Simulation summary

* monoclinic NiPdSi4Ta2 (Pm, monoclinic): r2SCAN volume 14.6 A^3/atom
* monoclinic Ge5Si (P2_1, monoclinic), neutral V_{Ge} defect (site 4 of 5), 24-atom simulation cell: PBEsol computed HOMO-LUMO gap 0.000 eV